Relaxed structures from a DFT study of Re on Si's site at the perfect screw dislocation in Si (Fd-3m)

They can include metastable forms and reference structures, such as a clean host or a free molecule. Learned potentials proposed many of the starting structures, and made any amorphous part.

The defect in the dipole's cell (ReSi575, net moment 1 μB), relaxed in r2SCAN:
576
Lattice="20.3435 -18.8596 1.9249 19.8426 18.8596 -1.9245 0 0 15.3992" pbc="T T T"
Si 28.896 9.828 -0.968
Si 26.659 9.093 -0.755
Si 13.282 8.969 -0.678
Si 24.471 5.893 -0.556
Si 13.282 6.612 -0.619
Si 24.411 13.012 -0.582
Si 17.774 5.876 -0.462
Si 19.994 6.679 -0.459
Si 19.979 9.036 -0.498
Si 15.503 9.774 -0.548
Si 22.202 9.836 -0.547
Si 15.496 12.133 -0.512
Si 22.19 12.197 -0.49
Si 17.716 12.934 -0.443
Si 17.811 3.522 -0.321
Si 17.689 15.289 -0.311
Si 19.902 16.102 -0.292
Si 15.756 0.368 -0.019
Si 22.469 0.421 0.041
Si 39.038 0.382 0.011
Si 19.835 18.454 -0.045
Si 13.587 -0.447 0.055
Si 5.59 0.44 0.082
Si 28.66 0.637 0.238
Si 20.188 -2.737 0.279
Si 13.513 -2.804 0.364
Si 5.484 2.785 0.361
Si 34.519 3.483 0.378
Si 24.648 -3.488 0.463
Si 32.296 2.672 0.499
Si 11.326 -3.693 0.645
Si 7.718 3.506 0.614
Si 11.312 -6.011 0.716
Si 7.71 5.881 0.714
Si 30.03 6.695 0.825
Si 29.138 -9.031 0.932
Si 29.128 -6.663 0.865
Si 26.76 -2.457 0.892
Si 30.032 9.049 0.908
Si 9.059 -6.675 1.037
Si 9.922 9.017 0.987
Si 27.781 6.049 1.129
Si 9.925 6.652 1.06
Si 31.34 -5.887 1.205
Si 27.741 3.749 1.191
Si 12.157 9.765 1.203
Si 25.549 9.854 1.223
Si 31.318 -3.508 1.308
Si 25.545 12.218 1.292
Si 6.762 -2.662 1.377
Si 25.722 2.511 1.407
Si 12.212 2.681 1.355
Si 14.414 5.848 1.351
Si 16.639 6.646 1.437
Si 23.347 6.682 1.373
Si 16.626 9.003 1.392
Si 23.33 9.047 1.356
Si 18.849 9.805 1.427
Si 14.369 12.918 1.4
Si 4.541 -3.484 1.497
Si 33.552 -2.788 1.544
Si 14.435 3.49 1.495
Si 21.123 5.892 1.467
Si 18.835 12.161 1.474
Si 21.054 12.964 1.459
Si 10.293 -0.544 1.607
Si 18.946 2.734 1.632
Si 21.163 3.534 1.596
Si 21.022 15.319 1.603
Re 26.341 0.086 1.707
Si 33.409 -0.443 1.821
Si 23.856 -0.314 1.947
Si 2.185 0.414 1.907
Si 12.415 0.358 1.888
Si 19.036 0.385 1.904
Si 35.653 0.36 1.914
Si 16.818 -0.425 1.957
Si 6.674 -0.338 2.029
Si 19.147 -16.125 2.178
Si 21.36 -15.31 2.202
Si 21.313 -3.521 2.237
Si 16.847 -2.776 2.194
Si 21.341 -12.956 2.335
Si 19.101 -6.69 2.348
Si 14.632 -3.578 2.294
Si 23.516 -2.671 2.307
Si 35.639 2.705 2.257
Si 4.357 3.57 2.288
Si 16.881 -12.213 2.369
Si 23.561 -12.156 2.415
Si 16.879 -9.854 2.423
Si 19.101 -9.049 2.387
Si 14.641 -5.932 2.422
Si 21.321 -5.88 2.367
Si 14.657 -13.014 2.454
Si 23.56 -9.8 2.452
Si 25.783 -6.649 2.542
Si 10.157 -2.768 2.512
Si 31.162 3.508 2.54
Si 12.423 -9.074 2.616
Si 25.78 -9 2.597
Si 12.425 -6.728 2.628
Si 28.054 -3.576 2.699
Si 28.557 0.647 2.699
Si 8.815 2.868 2.662
Si 31.159 5.869 2.677
Si 28.026 -5.922 2.758
Si 8.711 0.562 2.936
Si 28.895 9.833 2.888
Si 7.936 -5.862 3.03
Si 28.918 2.921 3.013
Si 32.496 -6.742 3.123
Si 11.06 5.851 3.054
Si 26.67 6.716 3.119
Si 26.664 9.074 3.125
Si 7.947 -3.494 3.152
Si 11.065 3.484 3.188
Si 13.285 6.638 3.236
Si 13.274 9.001 3.177
Si 30.223 -2.772 3.269
Si 24.537 3.442 3.31
Si 24.482 5.838 3.255
Si 19.975 9.028 3.346
Si 15.502 9.784 3.301
Si 22.199 9.827 3.293
Si 15.489 12.141 3.336
Si 24.406 13.001 3.256
Si 17.766 5.869 3.382
Si 19.989 6.67 3.379
Si 22.187 12.188 3.355
Si 17.709 12.942 3.407
Si 34.693 -3.584 3.454
Si 3.388 -2.717 3.48
Si 15.579 2.702 3.474
Si 22.3 2.731 3.525
Si 17.798 3.512 3.514
Si 17.68 15.299 3.542
Si 36.908 -2.783 3.553
Si 19.894 16.106 3.562
Si 22.443 0.377 3.741
Si 3.234 -0.378 3.821
Si 20.206 -0.406 3.822
Si 36.845 -0.429 3.78
Si 15.628 0.36 3.827
Si 32.352 0.356 3.844
Si 39.059 0.382 3.833
Si 19.814 18.457 3.828
Si 26.519 -0.769 3.881
Si 13.398 -0.452 3.933
Si 5.402 0.435 3.902
Si 22.488 -16.096 4.101
Si 18.017 -15.349 4.135
Si 17.963 -3.563 4.135
Si 20.176 -2.753 4.117
Si 30.169 -0.518 4.096
Si 13.497 -2.797 4.211
Si 5.471 2.793 4.214
Si 34.503 3.483 4.244
Si 17.998 -12.992 4.274
Si 24.684 -12.937 4.343
Si 20.219 -12.187 4.27
Si 20.214 -9.83 4.314
Si 15.763 -6.718 4.334
Si 22.429 -6.678 4.317
Si 17.981 -5.918 4.264
Si 24.631 -3.542 4.282
Si 13.543 -12.227 4.425
Si 15.762 -9.075 4.364
Si 22.437 -9.034 4.364
Si 24.653 -5.895 4.43
Si 32.275 2.686 4.38
Si 26.909 -12.159 4.52
Si 13.544 -9.876 4.495
Si 26.909 -9.806 4.54
Si 11.263 -3.519 4.459
Si 7.658 3.682 4.503
Si 11.269 -5.894 4.552
Si 26.92 -2.928 4.583
Si 7.67 6 4.584
Si 29.151 -6.717 4.749
Si 30.018 6.654 4.669
Si 29.143 -9.068 4.798
Si 30.019 9.018 4.752
Si 9.052 -6.663 4.895
Si 9.925 6.657 4.914
Si 9.932 9.012 4.855
Si 31.395 -6.021 5.042
Si 27.802 5.878 4.999
Si 31.408 -3.699 5.118
Si 27.815 3.498 5.075
Si 12.158 9.776 5.085
Si 25.533 9.872 5.066
Si 25.53 12.227 5.143
Si 6.77 -2.694 5.198
Si 12.22 2.656 5.234
Si 14.412 5.836 5.199
Si 23.345 6.657 5.189
Si 16.625 9.002 5.239
Si 23.328 9.03 5.188
Si 4.546 -3.501 5.335
Si 25.598 2.717 5.295
Si 14.442 3.473 5.346
Si 21.117 5.888 5.304
Si 16.636 6.642 5.284
Si 18.849 9.804 5.272
Si 18.836 12.163 5.32
Si 14.375 12.917 5.263
Si 21.058 12.969 5.303
Si 33.585 -2.807 5.389
Si 21.15 3.531 5.422
Si 21.03 15.327 5.448
Si 8.692 0.532 5.46
Si 18.932 2.731 5.466
Si 6.569 -0.371 5.736
Si 16.819 -0.43 5.743
Si 33.588 -0.445 5.659
Si 19.026 0.379 5.692
Si 25.634 0.375 5.701
Si 23.417 -0.404 5.779
Si 2.182 0.413 5.805
Si 35.772 0.361 5.751
Si 12.311 0.329 5.878
Si 19.154 -16.128 6.021
Si 21.367 -15.319 6.048
Si 16.832 -2.78 6.031
Si 14.621 -3.588 6.137
Si 21.29 -3.543 6.079
Si 23.508 -2.741 6.146
Si 35.662 2.702 6.098
Si 4.353 3.569 6.145
Si 21.346 -12.964 6.184
Si 16.876 -12.216 6.224
Si 19.095 -9.056 6.24
Si 19.09 -6.699 6.201
Si 21.309 -5.898 6.218
Si 14.652 -13.016 6.315
Si 23.566 -12.166 6.267
Si 16.874 -9.857 6.276
Si 23.558 -9.813 6.304
Si 14.635 -5.943 6.261
Si 12.408 -9.084 6.438
Si 25.786 -9.042 6.447
Si 12.411 -6.727 6.429
Si 25.78 -6.686 6.398
Si 8.826 2.754 6.37
Si 31.115 3.49 6.418
Si 10.167 -2.879 6.506
Si 31.132 5.858 6.538
Si 28.022 -5.967 6.635
Si 28.046 -3.63 6.578
Si 30.309 -0.584 6.641
Si 28.891 9.819 6.731
Si 10.277 -0.574 6.784
Si 7.918 -5.86 6.887
Si 11.043 5.85 6.909
Si 26.655 6.725 6.922
Si 26.657 9.075 6.944
Si 32.498 -6.728 7.027
Si 7.917 -3.494 7.03
Si 30.268 -2.89 6.969
Si 28.906 2.762 7.034
Si 11.036 3.48 7.017
Si 13.281 8.969 7.028
Si 24.448 5.902 7.12
Si 13.284 6.612 7.085
Si 22.203 9.828 7.131
Si 24.409 13.011 7.113
Si 24.466 3.54 7.218
Si 17.773 5.874 7.229
Si 19.994 6.675 7.224
Si 19.978 9.033 7.193
Si 15.503 9.774 7.154
Si 15.494 12.133 7.192
Si 22.19 12.192 7.199
Si 34.697 -3.588 7.315
Si 3.406 -2.719 7.322
Si 15.594 2.708 7.329
Si 17.714 12.934 7.258
Si 36.906 -2.782 7.416
Si 22.247 2.757 7.376
Si 17.807 3.519 7.363
Si 17.684 15.29 7.394
Si 19.899 16.102 7.41
Si 32.353 0.319 7.552
Si 22.257 0.407 7.642
Si 3.36 -0.375 7.679
Si 13.588 -0.448 7.744
Si 20.065 -0.41 7.685
Si 26.67 -0.417 7.688
Si 36.833 -0.431 7.669
Si 15.759 0.366 7.659
Si 39.033 0.383 7.703
Si 19.828 18.455 7.652
Si 5.589 0.44 7.783
Si 22.481 -16.094 7.962
Si 18.031 -15.343 7.98
Si 17.943 -3.566 7.98
Si 20.154 -2.758 7.961
Si 28.762 0.544 7.961
Si 18.006 -12.988 8.122
Si 20.225 -12.184 8.116
Si 17.964 -5.922 8.114
Si 24.638 -3.523 8.134
Si 13.511 -2.806 8.061
Si 5.484 2.785 8.063
Si 34.514 3.47 8.079
Si 24.685 -12.937 8.205
Si 20.218 -9.828 8.163
Si 15.75 -9.08 8.215
Si 22.439 -9.028 8.212
Si 15.745 -6.723 8.186
Si 22.432 -6.672 8.167
Si 32.294 2.649 8.194
Si 13.521 -12.226 8.279
Si 13.522 -9.862 8.343
Si 24.656 -5.879 8.274
Si 11.324 -3.697 8.344
Si 26.857 -2.721 8.324
Si 7.719 3.506 8.317
Si 26.902 -12.14 8.421
Si 26.906 -9.792 8.424
Si 11.309 -6.016 8.415
Si 7.711 5.88 8.42
Si 30.015 6.678 8.527
Si 29.154 -6.718 8.615
Si 30.022 9.037 8.609
Si 29.148 -9.069 8.664
Si 9.056 -6.681 8.736
Si 9.919 9.023 8.724
Si 27.762 6.013 8.837
Si 9.924 6.655 8.78
Si 31.357 -5.906 8.912
Si 27.749 3.693 8.898
Si 12.158 9.765 8.914
Si 25.546 9.857 8.915
Si 31.35 -3.528 9.014
Si 23.321 9.064 9.043
Si 25.545 12.221 8.988
Si 6.761 -2.663 9.076
Si 12.218 2.679 9.058
Si 14.419 5.846 9.053
Si 16.645 6.643 9.136
Si 23.325 6.708 9.052
Si 16.63 9.001 9.092
Si 18.852 9.801 9.124
Si 14.369 12.916 9.11
Si 4.54 -3.485 9.195
Si 33.576 -2.8 9.247
Si 25.566 2.794 9.163
Si 14.442 3.487 9.196
Si 21.108 5.904 9.162
Si 18.835 12.159 9.173
Si 21.056 12.958 9.154
Si 10.302 -0.544 9.308
Si 18.921 2.737 9.327
Si 21.133 3.548 9.288
Si 21.022 15.316 9.302
Si 25.469 0.435 9.449
Si 33.442 -0.455 9.506
Si 23.319 -0.392 9.611
Si 2.18 0.416 9.605
Si 12.428 0.356 9.588
Si 18.98 0.388 9.602
Si 35.672 0.361 9.607
Si 16.781 -0.429 9.657
Si 6.676 -0.339 9.728
Si 19.148 -16.124 9.877
Si 21.361 -15.308 9.902
Si 21.271 -3.543 9.924
Si 16.838 -2.781 9.894
Si 21.342 -12.953 10.036
Si 19.086 -6.701 10.047
Si 14.625 -3.584 9.994
Si 23.479 -2.729 9.98
Si 35.645 2.706 9.956
Si 4.358 3.575 9.989
Si 16.877 -12.221 10.07
Si 23.562 -12.152 10.117
Si 16.872 -9.861 10.124
Si 19.094 -9.058 10.087
Si 14.634 -5.939 10.122
Si 21.303 -5.897 10.065
Si 14.652 -13.024 10.154
Si 23.562 -9.794 10.155
Si 25.785 -6.634 10.248
Si 10.161 -2.768 10.212
Si 31.152 3.49 10.235
Si 12.415 -9.084 10.316
Si 25.781 -8.989 10.301
Si 12.419 -6.736 10.328
Si 28.033 -3.506 10.365
Si 8.818 2.866 10.363
Si 31.152 5.856 10.377
Si 28.02 -5.871 10.455
Si 28.806 0.575 10.46
Si 8.715 0.56 10.633
Si 28.896 9.841 10.587
Si 7.936 -5.861 10.727
Si 28.902 2.882 10.739
Si 32.495 -6.741 10.841
Si 11.065 5.844 10.76
Si 26.661 6.738 10.816
Si 26.663 9.091 10.82
Si 7.949 -3.492 10.851
Si 11.07 3.479 10.892
Si 13.29 6.635 10.939
Si 13.278 9 10.882
Si 30.236 -2.765 10.954
Si 24.437 5.959 10.978
Si 19.976 9.03 11.048
Si 15.506 9.781 11.004
Si 22.199 9.827 10.997
Si 15.491 12.139 11.041
Si 24.407 13.003 10.953
Si 24.44 3.614 11.066
Si 17.769 5.868 11.087
Si 19.989 6.673 11.087
Si 22.188 12.188 11.054
Si 17.712 12.94 11.109
Si 34.688 -3.587 11.172
Si 3.388 -2.717 11.179
Si 26.767 -0.371 11.242
Si 15.583 2.701 11.181
Si 22.245 2.776 11.238
Si 17.802 3.511 11.227
Si 17.681 15.297 11.246
Si 36.904 -2.784 11.263
Si 19.895 16.103 11.263
Si 3.231 -0.377 11.519
Si 36.847 -0.43 11.486
Si 15.637 0.361 11.548
Si 22.273 0.426 11.516
Si 39.06 0.383 11.535
Si 19.815 18.455 11.53
Si 13.406 -0.453 11.643
Si 20.094 -0.401 11.556
Si 5.402 0.436 11.599
Si 32.469 0.359 11.557
Si 22.489 -16.093 11.801
Si 18.022 -15.345 11.835
Si 17.959 -3.565 11.837
Si 20.17 -2.75 11.822
Si 30.343 -0.534 11.84
Si 13.502 -2.797 11.915
Si 5.471 2.794 11.913
Si 34.511 3.493 11.941
Si 18.003 -12.987 11.974
Si 24.686 -12.93 12.044
Si 20.224 -12.179 11.97
Si 20.219 -9.821 12.015
Si 15.758 -6.721 12.035
Si 22.437 -6.655 12.016
Si 17.977 -5.92 11.966
Si 24.628 -3.48 11.97
Si 13.539 -12.235 12.124
Si 15.758 -9.078 12.064
Si 22.442 -9.015 12.063
Si 24.658 -5.844 12.123
Si 26.833 -2.633 12.117
Si 32.289 2.688 12.074
Si 26.91 -12.148 12.221
Si 13.54 -9.882 12.195
Si 26.908 -9.791 12.244
Si 11.267 -3.517 12.16
Si 7.659 3.683 12.2
Si 11.271 -5.892 12.252
Si 7.671 6.002 12.28
Si 30.025 6.671 12.365
Si 29.122 -9.004 12.514
Si 29.11 -6.622 12.479
Si 9.926 9.027 12.543
Si 30.025 9.032 12.451
Si 9.054 -6.657 12.594
Si 9.924 6.667 12.607
Si 27.804 5.924 12.692
Si 31.379 -6.003 12.752
Si 31.362 -3.683 12.841
Si 27.812 3.558 12.765
Si 12.154 9.783 12.783
Si 25.532 9.884 12.767
Si 25.53 12.235 12.843
Si 6.771 -2.694 12.896
Si 12.225 2.65 12.935
Si 14.416 5.834 12.9
Si 23.334 6.695 12.938
Si 16.629 9 12.941
Si 23.322 9.057 12.91
Si 4.547 -3.5 13.032
Si 25.588 0.537 13.001
Si 25.571 2.874 12.987
Si 21.114 5.903 13.022
Si 16.64 6.641 12.989
Si 18.853 9.803 12.975
Si 18.84 12.162 13.021
Si 14.371 12.919 12.964
Si 21.062 12.966 13.006
Si 33.559 -2.805 13.103
Si 14.446 3.471 13.051
Si 21.034 15.325 13.148
Si 8.693 0.531 13.156
Si 18.938 2.736 13.188
Si 21.151 3.548 13.163
Si 6.57 -0.371 13.433
Si 23.439 -0.361 13.447
Si 33.622 -0.447 13.401
Si 16.83 -0.424 13.482
Si 2.182 0.413 13.505
Si 19.037 0.388 13.469
Si 35.796 0.363 13.472
Si 12.314 0.326 13.584
Si 19.157 -16.125 13.722
Si 21.37 -15.314 13.748
Si 16.844 -2.775 13.741
Si 14.629 -3.583 13.841
Si 21.306 -3.519 13.786
Si 35.665 2.707 13.799
Si 4.354 3.571 13.843
Si 21.351 -12.956 13.884
Si 16.882 -12.207 13.923
Si 19.102 -9.044 13.94
Si 19.1 -6.686 13.902
Si 21.321 -5.877 13.919
Si 23.525 -2.7 13.851
Si 14.659 -13.008 14.015
Si 23.571 -12.151 13.966
Si 16.88 -9.849 13.976
Si 23.565 -9.792 14.003
Si 14.64 -5.938 13.964
Si 12.413 -9.076 14.137
Si 25.792 -9.006 14.143
Si 12.415 -6.72 14.129
Si 25.779 -6.638 14.091
Si 8.825 2.754 14.067
Si 31.122 3.497 14.111
Si 10.168 -2.877 14.206
Si 31.136 5.868 14.233
Si 27.956 -5.748 14.331
Si 27.887 -3.302 14.307
Si 30.287 -0.535 14.374
Si 10.275 -0.573 14.484
Si 7.919 -5.855 14.587
Si 11.045 5.846 14.596
Si 26.66 6.751 14.624
Si 32.49 -6.719 14.729
Si 7.918 -3.491 14.73
Si 30.2 -2.837 14.682
Si 28.896 2.843 14.724
Si 11.035 3.478 14.71
Si 26.635 -0.314 14.877
Si 34.685 -3.585 15.02
Si 3.409 -2.72 15.021
Si 15.597 2.709 15.037
Si 24.526 3.527 15.002
Si 36.899 -2.782 15.118
Si 22.3 2.756 15.093
Si 32.344 0.348 15.264
Si 3.362 -0.376 15.378
Si 20.212 -0.385 15.426
Si 36.841 -0.432 15.388
Si 22.482 -16.093 15.662
Si 18.034 -15.338 15.68
Si 17.97 -3.549 15.686
Si 18.011 -12.982 15.821
Si 20.229 -12.177 15.815
Si 17.979 -5.908 15.816
Si 24.687 -12.933 15.901
Si 20.224 -9.82 15.862
Si 15.757 -9.071 15.915
Si 22.445 -9.014 15.912
Si 15.757 -6.712 15.887
Si 22.443 -6.655 15.869
Si 13.527 -12.218 15.976
Si 13.528 -9.853 16.042
Si 24.663 -5.848 15.975
Si 26.904 -12.133 16.115
Si 26.906 -9.782 16.113
